Calculated properties

Formula	Space group	System	Theory	Remark	Result
WSi2	I4/mmm	Nb_i migration	PBEsol on r²SCAN geometries	not checked against measurements	migration barrier within the (001) plane 1.82 eV; upper bound on the 3D migration barrier 3.66 eV; relative energy of the true interstitial configuration, referenced to the most stable configuration with the atom on a host site 0.60 eV; direct interstitial hopping barrier (no intermediate substitutional configuration) 1.38 eV
cubic Y2O3	Ia-3	F on O's site next to F on O's site, charge +1, spin 1/2, about C1 symmetry, nucleus: O with 4 Y at 2.19 to 2.33 Å, 2.19 Å from the atom with the most spin	HSE06	this charge is never the stable one	p-projected spin magnetization within the atom's PAW sphere 0.008 electrons
diamond cubic Si	Fd-3m	Se on Si's site next to Se on Si's site, in its lowest form at each charge	HSE06	-	relaxation volume at charge +2, Fermi level at the top of the valence band 11.8 Å3; Ω_rel for q = +2 with EF at the conduction-band minimum 6.1 Å3; sensitivity of the defect formation energy to biaxial tensile strain in the (001) plane, charge state +2, electron chemical potential at the VBM -91 meV/%; strain derivative of the defect formation energy for uniaxial stress along [110] (tensile strain positive), charge state +2, EF at the VBM, minimum over defect orientations -102 meV/%; max ∂E_form/∂ε for [110] uniaxial stress, tension positive, maximum taken over orientations, charge state q = +2, εF = VBM 17 meV/%
isolated Co adatom on Al(111) whose top layer contains Ti at a fraction of 1/4	-	-	transition-state theory on PBEsol with r²SCAN+rVV10's prefactor	not checked against measurements; the adatom is metastable, as it's lower once it enters or rearranges the surface; functionals disagree on its spin; the added element's arrangement is assumed	hop frequency per pathway in the easiest direction at 25 °C 15 s⁻¹; hop frequency per pathway in the easiest direction at 100 °C 2600 s⁻¹; hop frequency per pathway in the easiest direction at 250 °C 940000 s⁻¹; hop frequency per pathway in the easiest direction at 400 °C 2.4e+07 s⁻¹
hydroxylated α-phase Al2O3(0001) at 15.3 bridging OH per nm²	-	reaction O-H* + Nb(OEt)5 → O-Nb(OEt)4* + EtOH (first ligand exchange), 1.37 nm² cell	HSE06-D3(BJ)//r²SCAN+rVV10	r2SCAN+rVV10 missed its lab check on barriers; the path ends above the lowest product, and the step's own rise may be far lower	overall energy barrier including desorption (largest rise from any state to a subsequent one) 1.42 eV
amorphous In-Ga-Zn-O (In:Ga:Zn = 4:1:1)	-	In atom (neighbours O at 2.11, 2.13, 2.15, 2.15 and 2.19 Å; H at 1.95 Å; nearest metal In at 2.98 Å; 1.95 Å from the defect) at an O vacancy holding two H (charge +2; as one H on metal and a hydroxyl; the missing O was bonded to 4 In; nearest metals In at 2.1 Å, In at 2.3 Å, In at 2.5 Å, In at 2.6 Å and Ga at 3.3 Å)	r²SCAN ΔSCF	not checked against measurements; a learned potential made the glass; without the cell's charged background, about 0.2 eV higher per unit of positive charge	In 3d core-level shift (CLS) from the mean In binding energy in the pristine film 0.19 eV
aqueous cleavage of the Si-H bond of SiF3-H by OH⁻ with N(CH3)4⁺	-	3 further explicit waters, etchant at 1 mol/L, its parts already together, an alternative to the lowest path found, associative path	ωB97M-V/C-PCM//B3LYP-D4	this method missed its lab check; rough, as a constrained structure stands in for a saddle	Δ‡G at 25 °C (greatest increase from the reactants or any preceding local minimum) 115.7 kJ mol⁻¹
4H-SiC	P63mc	F on C's site next to Ti on Si's site, 4H polytype, charge +3, on the C site with 4 Si at 1.88 to 1.90 Å and the Si site with 4 C at 1.88 to 1.89 Å	r2SCAN	-	average net Bader charge of 2 carbon atoms at a distance of 2.5 Å from the defect centre -2.44 e; net atomic charge from Bader analysis for one Si atom 2.5 Å from the center of the defect 2.77 e; net atomic charge from Bader analysis for one C atom 2.6 Å from the center of the defect -2.43 e; average net Bader charge of 2 silicon atoms at a distance of 2.7 Å from the defect centre 2.66 e; net atomic charge from Bader analysis for one C atom 3.0 Å from the center of the defect -2.71 e; average net Bader charge of 2 carbon atoms at a distance of 3.1 Å from the defect centre -2.73 e
Mg3CdTe4	P-43m	interstitial As, an ordered alloy	HSE06	a lower state may be missing; the guest may have taken a host atom's site; spin-orbit coupling matters here, and is left out; the host's gap may be too narrow; this method missed its lab check	transition level (+3/+1) above Ev 0.42 eV; transition level (+3/+1) below Ec 2.33 eV
reaction AlH3(N(CH3)3)* → AlH3* + N(CH3)3* on Al/Sc-terminated Al3Sc(111) precovered with 5.2 I per nm²	-	1.16 nm² cell	r²SCAN+rVV10//rev-vdW-DF2	the same calculation in rev-vdW-DF2 missed its lab check on clean surfaces' barriers; the layer rearranges into a higher form than its reference, and a lower one may exist; no saddle was found on the path	energy barrier of the proposed pathway from the adsorbed reactant 1.24 eV
NbSi2	P6_222	C40 structure, in shear on (0001) along [01-10], other stresses relaxed	RPBE	the same calculation in r2SCAN missed its lab check	ideal shear strength τ_max (first peak of true stress vs. strain) 20.3 GPa
clean Co(0001) surface	-	O atom (bonded to Mo, and to 3 Co of the surface) of intact adsorbed MoOCl4, coverage 1.19 per nm²	RPBE ΔSCF on r²SCAN+rVV10 geometries	not checked against measurements; at best metastable, as a reacted form is lower	O 1s binding energy shift relative to O bonded to Mo in gas-phase MoOCl4 (work function of the adsorbate-free surface added) -3.49 eV
amorphous Ga2O3	-	Ga atom (bonded to 5 O; 2.38 Å from the defect) at interstitial H (charge -1; as a hydroxyl; nearest metals Ga at 2.4 Å, Ga at 2.4 Å, Ga at 2.5 Å, Ga at 3.0 Å and Ga at 3.2 Å)	r2SCAN	such values missed their lab check; a learned potential made the glass; metals trap two of the electrons	C_Q(⁷¹Ga) -8.4 MHz; quadrupolar asymmetry parameter ηQ 0.66
K-doped, O-deficient tetragonal ZrO2 (P42/nmc) with K on 6.25% of cation sites and compensating vacancies on 4.69% of O sites	-	stress-free, one quasi-random Zr30K2O61 cell	r²SCAN+rVV10	the tetragonal cell is distorted, and is tetragonal only on average; nearer to cubic than to tetragonal	volume per cation 33.98 Å3
monoclinic HfO2	-	v_Hf-H_i, net spin 0 μB at charge +1 and 1 μB at charge 0, in a metastable form at charge 0	r2SCAN	one vibration describes it poorly; such values missed their lab check	effective harmonic phonon energy of the q = +1 potential energy curve in the +1/0 configuration coordinate diagram 49 meV; Huang-Rhys parameter for charge state 0, from the relaxed geometry of charge state +1 130; effective harmonic phonon energy of the q = 0 potential energy curve in the +1/0 configuration coordinate diagram 26 meV
near-interface N dangling bond back-bonded to two Ga and one Al for Si3N4 on polar Al0.25Ga0.75N faces	-	1.0 Å into the Al0.25Ga0.75N from interface 2, the N face, (000-1), of Al0.25Ga0.75N against Si3N4	TASK	one site in one model; a metastable level in HSE06; the defect moves or rebonds away from this site; a nearby site is lower; a lower state of another sort isn't counted; involves a charge at which the stack's own anions bond to each other; the same calculation in HSE06 failed its lab check on Si and SiC	(+1/0) charge transition level above the VBM of Al0.25Ga0.75N 1.32 eV
β-Si3N4(0001) with surface densities of 6.0 nm⁻² for NH2 and 6.0 nm⁻² for NH	-	band of the scissor of NH2 bonded to Hf (mixed with the scissor of NH2 bonded to Hf and Si; 3 modes per cell) at the reacting site before the step N-H* + N-Hf(NH2)3* → (N)2Hf(NH2)2* + NH3 (earlier: HfCl4 binds at N-H and loses Cl as HCl, then NH3 replaces the grafted group's Cl with NH2, releasing HCl (three times)), 1.5 nm² cell	PBEsol	such values missed their lab check in r2SCAN+rVV10	harmonic freq. (intensity-weighted avg.) 1475 cm-1
zincblende AlP	F-43m	point defect Pt_i	r2SCAN	the spin is unsure; a lower state may be missing	no. of unpaired electrons for defect charge +2 0.0; no. of unpaired electrons for defect charge +1 1; no. of unpaired electrons for defect charge 0 0.0; local magnetic moment on the Pt atom in charge state +1, within its PAW sphere 0.21 μ_B
free-standing Hf0.5Zr0.5O2 slab (parent phase: monoclinic P21/c, orientation: (001), cation layers: 6)	-	Hf and Zr in alternate planes, 2×1 cell, bare, doped with 2 Y for Hf and 1 O vacancy per 53 Å² cell, dopants in the outermost cation layer at the face with the lower vacuum level before doping	r²SCAN+rVV10	not checked against measurements; the k-mesh can miss a band edge	IE at the face with the higher vacuum level in the undoped film 7.83 eV; IE on the side of the slab with the lower vacuum level before doping 6.66 eV; electron affinity at the face with the higher vacuum level before doping 3.76 eV; electron affinity at the face with the lower pre-doping vacuum level 2.59 eV; calculated E_gap (counting any surface states) 4.07 eV
monoclinic ZrO2	P21/c	Tc on Zr's site, charge -3, spin 1, about C1 symmetry, nucleus: O with 3 Zr at 2.06 to 2.16 Å, 2.96 Å from the atom with the most spin	DD-PBE0 on HSE06 geometries	this charge is never the stable one; the ground state is unsure	¹⁷O Fermi contact term -12.5 MHz; anisotropic ¹⁷O hyperfine coupling constant b (A∥ = a + 2b) -2.07 MHz; ¹⁷O quadrupolar coupling constant CQ -0.47 MHz; local spin population from Voronoi analysis 0.037 electrons
oxygen-doped AlSb (F-43m) with a dopant concentration of 2.7×10²⁰ atoms/cm³ (1.56% of the antimony replaced)	-	periodic array of neutral dopants, at the undoped r2SCAN+rVV10 lattice, site symmetry 3m, no spin-orbit coupling	r2SCAN	not checked against measurements	calculated mean energy of the second-lowest majority-spin impurity band in the gap above the valence band edge 1.31 eV; calculated onset of the second-lowest majority-spin impurity band in the band gap above the VBM 1.08 eV; calculated top of the second-lowest majority-spin impurity band in the gap above the valence band edge 1.46 eV; filling of the second-lowest spin-majority impurity band within the gap 0.0 %; fraction on the oxygen atom of the second-lowest majority-spin impurity band in the gap 4 %; contribution from atoms neighbouring the O impurity to the second-lowest-lying majority-spin defect band in the gap 27 %
Al2Sc	Fd-3m	freestanding nanowire (growth direction [110], diameter 0.8 nm), 15 atoms per repeat, as Al10Sc5, 300 K, current along the wire	RPBE on rescaled r²SCAN geometries	not checked against measurements	Sharvin conductance at a Fermi-level offset of -0.2 eV 2.21 G₀; Sharvin conductance at a Fermi-level offset of -0.1 eV 2.33 G₀; Sharvin conductance at a Fermi-level offset of +0.1 eV 1.62 G₀; Sharvin conductance at a Fermi-level offset of +0.2 eV 2.68 G₀
V_O near the Al2SiO5/GaN(0001) interface	-	1.5 Å into the amorphous Al2SiO5 from interface 2, the N face, (000-1), of GaN against Al2SiO5, at a site bonded to 2 Al + 1 Si	HISS	one site in one model; shallow levels aren't counted; the defect moves or rebonds away from this site; its rebonding leaves an atom further out short of a bond; a lower structure may be missing	thermodynamically stable charge state for EF at the GaN valence band maximum 2 e; lowest-energy charge state with the Fermi level at the GaN CBM 0.00 e
amorphous In-Zn oxide (In:Zn = 1:5)	-	Zn atom (bonded to 3 O; to 4 O without the defect; 2.25 Å from the defect) at an O vacancy (charge +2; the missing O was bonded to 4 Zn; nearest metals Zn at 2.0 Å, Zn at 2.1 Å, Zn at 2.3 Å, Zn at 2.5 Å and Zn at 3.3 Å)	r2SCAN	not checked against measurements; a learned potential made the glass; includes a lasting rearrangement of the glass; without the cell's charged background, about 0.2 eV higher per unit of positive charge; with the core hole its sign may differ	initial-state Zn 1s core-level binding energy shift relative to the Zn average in the defect-free film 1.07 eV; Zn 1s binding energy shift without final-state effects, relative to the same atom in the absence of the defect 0.98 eV